DFT results

compound	symmetry	case	theory	result
AlGa3As3N	R3m	-	DFT-PBEsol	density of electronic states g(E) within roughly 0.2 eV on either side of the Fermi level 0.080 states/eV per atom
PdPtAgZn intermetallic	I4/mmm	-	DFT-PBEsol	density of electronic states g(E) within roughly 0.2 eV on either side of the Fermi level 0.348 states/eV per atom; G_Hill 48.06 GPa; E_VRH 132.2 GPa; elastic constant C11 237.2 GPa; elastic constant C12 119.6 GPa; elastic constant C13 170.2 GPa
IrRh2Zn intermetallic	I-4m2	-	LAK	density of electronic states g(E) within roughly 0.2 eV on either side of the Fermi level 0.645 states/eV per atom; average Fermi velocity 3.750 10⁵ m/s
Nb2Pd3	Immm	+3% uniaxial strain along [010]	DFT (LDA)	density of electronic states g(E) within roughly 0.2 eV on either side of the Fermi level 0.736 states/eV per atom